First-principles data

## ordered InGa0.5Al0.5O3 [R3, No. 146]
DFT (PBEsol) results
theoretical energy gap: 1.91 eV